gas-phase reaction Pt(MeCp)Me3 → PtMe3 + MeCp / a collision-limit estimate on ωB97M(2)//PBE0-D3(BJ) (remark: not checked against measurements; far from the other functionals) / log10 of an upper bound on the high-pressure rate constant in s⁻¹ at 200 °C: -16.6 / log10 of an upper bound on the high-pressure rate constant in s⁻¹ at 300 °C: -10.0 / log10 of an upper bound on the high-pressure rate constant in s⁻¹ at 400 °C: -5.4
the gas-phase reaction AlMe2(SiH3) → AlMe2 + SiH3 / a collision-limit estimate on PBE0-D3(BJ) (remark: not checked against measurements) / log10 of an upper bound on the high-pressure rate constant in s⁻¹ at 200 °C: -14.5 / log10 of an upper bound on the high-pressure rate constant in s⁻¹ at 300 °C: -9.0 / log10 of an upper bound on the high-pressure rate constant in s⁻¹ at 400 °C: -5.2
gas-phase reaction YCl2(NHMe) → YCl2 + NHMe / a collision-limit estimate on r2SCAN-D4//PBE0-D3(BJ) (remark: not checked against measurements) / log10 of an upper bound on the high-pressure rate constant in s⁻¹ at 200 °C: -22.5 / log10 of an upper bound on the high-pressure rate constant in s⁻¹ at 300 °C: -15.3 / log10 of an upper bound on the high-pressure rate constant in s⁻¹ at 400 °C: -10.3
gas-phase reaction [Ta(OMe)5]2 → 2 Ta(OMe)5 / a collision-limit estimate on ωB97M-V//PBE0-D3(BJ) (remark: not checked against measurements) / log10 of an upper bound on the high-pressure rate constant in s⁻¹ at 200 °C: 4.0 / log10 of an upper bound on the high-pressure rate constant in s⁻¹ at 300 °C: 7.0 / log10 of an upper bound on the high-pressure rate constant in s⁻¹ at 400 °C: 9.1
gas-phase reaction [BH2(SMe)]2 → 2 BH2(SMe) / a collision-limit estimate on PBE0-D3(BJ) (remark: not checked against measurements) / log10 of an upper bound on the high-pressure rate constant in s⁻¹ at 200 °C: 8.1 / log10 of an upper bound on the high-pressure rate constant in s⁻¹ at 300 °C: 10.0 / log10 of an upper bound on the high-pressure rate constant in s⁻¹ at 400 °C: 11.3
gas-phase reaction SePh2 → SePh + Ph / a collision-limit estimate on ωB97M-V//PBE0-D3(BJ) (remark: not checked against measurements) / log10 of an upper bound on the high-pressure rate constant in s⁻¹ at 200 °C: -14.4 / log10 of an upper bound on the high-pressure rate constant in s⁻¹ at 300 °C: -8.5 / log10 of an upper bound on the high-pressure rate constant in s⁻¹ at 400 °C: -4.3
the gas-phase reaction Zn(tBu)Cl → ZnCl + tBu / a collision-limit estimate on CCSD(T)//PBE0-D3(BJ) (remark: not checked against measurements) / log10 of an upper bound on the high-pressure rate constant in s⁻¹ at 200 °C: -11.6 / log10 of an upper bound on the high-pressure rate constant in s⁻¹ at 300 °C: -6.2 / log10 of an upper bound on the high-pressure rate constant in s⁻¹ at 400 °C: -2.4
gas-phase reaction TiCp2Br2 → TiCp2Br + Br / a collision-limit estimate on ωB97M(2)//PBE0-D3(BJ) (remark: not checked against measurements) / log10 of an upper bound on the high-pressure rate constant in s⁻¹ at 200 °C: -12.0 / log10 of an upper bound on the high-pressure rate constant in s⁻¹ at 300 °C: -6.9 / log10 of an upper bound on the high-pressure rate constant in s⁻¹ at 400 °C: -3.3